DFT results

ωB97M-V/SMD//B3LYP-D4 predicts that the first intermediate of the wet-etch step in which aqueous HF breaks the Si-N bond of the silicon nitride cluster Si(NH2)2F-NHSiH3 (2 further explicit waters, etchant at 1 mol/L, associative path; at this point: adduct) has a Wiberg bond order (WBO) of the silicon–nitrogen bond to the leaving group of 0.77, an IAO charge on the central Si atom of 1.86 e and an IAO partial charge of the leaving nitrogen atom of -1.19 e.
ωB97M-V/SMD//B3LYP-D4 predicts that the second intermediate in the aqueous cleavage of the Si-N bond of Si(NHSiH3)2F-NHSiH3 (a cluster model of silicon nitride) by HF with HCl (3 further explicit waters, etchant at 1 mol/L, its parts already together, associative path; at this point: adduct) has a Wiberg bond order (WBO) of the silicon–nitrogen bond to the leaving group of 0.56, an IAO charge on the central Si atom of 1.86 e and an IAO partial charge of the leaving nitrogen atom of -0.95 e.
ωB97M-V/SMD//B3LYP-D4 predicts that the first transition state in the aqueous cleavage of the Si-N bond of Si(OSiH3)3-NHSiH3 (a cluster model of silicon oxynitride) by acid hydrolysis with H3O⁺ (3 further explicit waters, etchant at 1 mol/L, associative path; at this point: Si-O forms) has a Wiberg bond order (WBO) of the silicon–nitrogen bond to the leaving group of 0.52, an IAO charge on the central Si atom of 1.89 e, an IAO partial charge of the leaving nitrogen atom of -0.95 e and a Wiberg index of the developing Si···O bond of 0.18.
ωB97M-V/SMD//B3LYP-D4 predicts that the first transition state in the aqueous cleavage of the Si-N bond of Si(NH2)2F-NHSiH3 (a cluster model of silicon nitride) by HF (3 further explicit waters, etchant at 1 mol/L, associative path; at this point: Si-F forms) has a Wiberg bond order (WBO) of the silicon–nitrogen bond to the leaving group of 0.83, an IAO charge on the central Si atom of 1.89 e, an IAO partial charge of the leaving nitrogen atom of -1.20 e and a Wiberg index of the developing Si···F bond of 0.08.
ωB97M-V/SMD//B3LYP-D4 gives the third activated complex formed as the OH⁻ ion breaks the Si–N bond of Si(NH2)F2-NHSiH3 (a cluster mimicking silicon nitride) in aqueous solution (3 further explicit waters, etchant at 1 mol/L, associative path; at this point: Si-N breaks and H transfer) a Wiberg bond order (WBO) of the silicon–nitrogen bond to the leaving group of 0.31, an IAO charge on the central Si atom of 1.86 e and an IAO partial charge of the leaving nitrogen atom of -0.96 e.
ωB97M-V/SMD//B3LYP-D4 predicts that the first transition state in the aqueous cleavage of the Si-N bond of Si(OH)3-NH2 (a cluster model of silicon nitride) by acid hydrolysis with H3O⁺ (2 further explicit waters, etchant at 1 mol/L, associative path; at this point: Si-O forms) has a Wiberg bond order (WBO) of the silicon–nitrogen bond to the leaving group of 0.54, an IAO charge on the central Si atom of 1.92 e, an IAO partial charge of the leaving nitrogen atom of -0.79 e and a Wiberg index of the developing Si···O bond of 0.07.
ωB97M-V/SMD//B3LYP-D4 gives the second transition state in the aqueous cleavage of the Si-N bond of Si(OH)3-N(SiH3)2 (a cluster model of silicon nitride) by two HF (3 further explicit waters, etchant at 1 mol/L, its parts already together, associative path; at this point: H transfer) a Wiberg bond order (WBO) of the silicon–nitrogen bond to the leaving group of 0.72, an IAO charge on the central Si atom of 1.88 e and an IAO partial charge of the leaving nitrogen atom of -1.34 e.
ωB97M-V/SMD//B3LYP-D4 gives the second intermediate in the aqueous cleavage of the Si-N bond of Si(NHSiH3)2F-NHSiH3 (a cluster model of silicon nitride) by HF with H3PO4 (3 further explicit waters, etchant at 1 mol/L, its parts already together, associative path; at this point: adduct) a Wiberg bond order (WBO) of the silicon–nitrogen bond to the leaving group of 0.57, an IAO charge on the central Si atom of 1.86 e and an IAO partial charge of the leaving nitrogen atom of -0.95 e.
ωB97M-V/SMD//B3LYP-D4 predicts that intermediate 1 for Si-N scission in Si(OH)3-NHSi(OH)3 (Si3N4 cluster model) by aqueous OH⁻ (3 further explicit waters, etchant at 1 mol/L, associative path; at this point: adduct) has a Wiberg bond order (WBO) of the silicon–nitrogen bond to the leaving group of 0.71, an IAO charge on the central Si atom of 1.82 e and an IAO partial charge of the leaving nitrogen atom of -1.21 e.
ωB97M-V/SMD//B3LYP-D4 predicts that the intermediate in the aqueous cleavage of the Si-N bond of SiH-NH at a corner of the cage Si4(NH)6, whose other corners bear H (a cluster model of silicon nitride) by HF with H3O⁺ (3 further explicit waters, etchant at 1 mol/L, its parts already together, associative path; at this point: adduct) has a Wiberg bond order (WBO) of the silicon–nitrogen bond to the leaving group of 0.32, an IAO charge on the central Si atom of 1.55 e, an IAO partial charge of the leaving nitrogen atom of -0.97 e and a Wiberg bond index of the newly formed Si–F bond of 0.50.
ωB97M-V/SMD//B3LYP-D4 gives the fourth intermediate in the aqueous cleavage of the Si-N bond of Si(NH2)2F-NHSiH3 (a cluster model of silicon nitride) by water (helped by H2PO4⁻) (3 further explicit waters, etchant at 1 mol/L, associative path; at this point: adduct) a Wiberg bond order (WBO) of the silicon–nitrogen bond to the leaving group of 0.81, an IAO charge on the central Si atom of 1.84 e, an IAO partial charge of the leaving nitrogen atom of -1.19 e and a Wiberg bond index of the newly formed Si–O bond of 0.74.
ωB97M-V/SMD//B3LYP-D4 gives the sixth transition state in the aqueous cleavage of the Si-N bond of Si(NHSiH3)2(NH2)-NH2 (a cluster model of silicon nitride) by water (helped by H3PO4) (3 further explicit waters, etchant at 1 mol/L, associative path; at this point: Si-N breaks) a Wiberg bond order (WBO) of the silicon–nitrogen bond to the leaving group of 0.15, an IAO charge on the central Si atom of 1.78 e and an IAO partial charge of the leaving nitrogen atom of -0.83 e.
ωB97M-V/SMD//B3LYP-D4 predicts that the first transition state in the aqueous cleavage of the Si-N bond of Si(OSiH3)(NH2)2-NHSiH3 (a cluster model of silicon oxynitride) by OH⁻ (3 further explicit waters, etchant at 1 mol/L, associative path; at this point: Si-O forms) has a Wiberg bond order (WBO) of the silicon–nitrogen bond to the leaving group of 0.75, an IAO charge on the central Si atom of 1.78 e, an IAO partial charge of the leaving nitrogen atom of -1.19 e and a Wiberg index of the developing Si···O bond of 0.11.
ωB97M-V/SMD//B3LYP-D4 predicts that the fourth intermediate in the aqueous cleavage of the Si-N bond of Si(NH2)2(OH)-NHSiH3 (a cluster model of silicon nitride) by acetic acid (3 further explicit waters, etchant at 1 mol/L, associative path; at this point: adduct) has a Wiberg bond order (WBO) of the silicon–nitrogen bond to the leaving group of 0.66, an IAO charge on the central Si atom of 1.74 e and an IAO partial charge of the leaving nitrogen atom of -1.19 e.
ωB97M-V/SMD//B3LYP-D4 gives transition state 2 of the Si(NH2)2(OH)-N(SiH3)2 + HF2⁻ reaction in water (Si-N cleavage, silicon nitride cluster model) (3 further explicit waters, etchant at 1 mol/L, associative path; at this point: 2 H transfers) a Wiberg bond order (WBO) of the silicon–nitrogen bond to the leaving group of 0.63, an IAO charge on the central Si atom of 1.78 e and an IAO partial charge of the leaving nitrogen atom of -1.34 e.
ωB97M-V/SMD//B3LYP-D4 gives the second intermediate in the aqueous cleavage of the Si-N bond of SiF3-NHSiH3 (a cluster model of silicon nitride) by F⁻ with NH4⁺ (3 further explicit waters, etchant at 1 mol/L, its parts already together, associative path; at this point: adduct) a Wiberg bond order (WBO) of the silicon–nitrogen bond to the leaving group of 0.60, an IAO charge on the central Si atom of 1.95 e, an IAO partial charge of the leaving nitrogen atom of -1.17 e and a Wiberg bond index of the newly formed Si–O bond of 0.35.